Calculated properties

DFT-r2SCAN predicts that Mn3ZnO7 in R-3, rhombohedral has a bulk modulus of 118 GPa.
Experimentally, Bi2PbSe4 (R-3m) has a band gap of 0.32 eV. G0W0 with spin-orbit coupling gives Bi2PbSe4 in R-3m, rhombohedral a calculated band gap of 0.31 eV.
DFT-r2SCAN predicts that ZnRh2O4 in Fd-3m has a shear modulus of 63 GPa and a Young's modulus of 171 GPa.
DFT-PBEsol predicts that Zr3Te in I-4, tetragonal has a shear modulus of 43 GPa and a Young's modulus of 114 GPa.
HSE06, as a correction to r2SCAN+rVV10 predicts that MnBaF5 (110) in P2_12_12_1, orthorhombic (remark: about 1.3 eV less on a face of like energy) has an ionisation energy by HSE06 of 7.93 eV and an electron affinity by HSE06 at the most stable face of 4.18 eV.
DFT-r2SCAN predicts that NpCuGe in P63/mmc has a volume of 20.0 Å³/atom.
DFT-r2SCAN gives Ta2Bi2CaO9 in Cmc2_1, orthorhombic an energy of formation of -2.61 eV/atom.
r2SCAN+rVV10 gives ReTaSi (11-21) in P-62m, hexagonal a surface energy of 2.40 J/m2.
DFT-r2SCAN predicts that a neutral missing Sr atom in Bi5Sr8I in I-4, tetragonal (Sr-rich chemical potentials) has a defect formation energy of 2.93 eV.
DFT-r2SCAN predicts that chalcopyrite SnMgAs2 in I-42d, tetragonal has a volume of 27.6 Å³/atom.
DFT-r2SCAN gives Cr2GeO6 in P4_2/mnm, tetragonal a volume of 9.4 Å³/atom.
DFT-r2SCAN gives monoclinic WZnO4 (010) an ionization energy of 7.46 eV.
DFT-PBEsol predicts that ordered InSb0.25As0.75 in P-43m, cubic has a shear modulus of 24 GPa and a Young's modulus of 63 GPa.
DFT-r2SCAN predicts that scheelite-type TaTbO4 has an energy of formation of -3.56 eV/atom.
r2SCAN+U gives In7Cu16SbO32 in C2, monoclinic a volume of 10.3 Å³/atom.
DFT-r2SCAN predicts that Co7Mn (100) in Fm-3m, cubic has a surface energy of 2.36 J/m2.